DFT results

GaN(0001) with three OH and one H2O per four top-layer Ga atoms, one on each, etch step *Ga + *OH + HBr(g) → *Ga-Br + H2O(g) (HBr turning OH into H2O), 1.05 nm² cell
functional: rev-vdW-DF2//r2SCAN+rVV10
remark: not checked against measurements; a better way to the gas may need less; a higher saddle may lie on the way; other bonds change too; the polar slab has an unscreened field; the saddle covers only a later part of the step; the saddle may be that of another motion; the surface is metastable, as it has a lower form
overall energy barrier, desorption included (largest energy rise from any state to any later state): 0.36 eV

alpha-AlF3 (01-12), 5-fold coordinated site, ligand transfer F* + Sn(acac)2 → acac* + SnF(acac), which hands acac to a top Al atom (originally bonded to 5 F), 1.92 nm² cell
functional: RPBE//r2SCAN+rVV10
remark: r2SCAN+rVV10 missed its lab check on barriers; a higher saddle may lie on the way; a lower path may exist; a more strongly bound state lies off this path; the saddle covers only a later part of the step; the saddle may be that of another motion
overall energy barrier, desorption included (largest energy rise from any state to any later state): 0.61 eV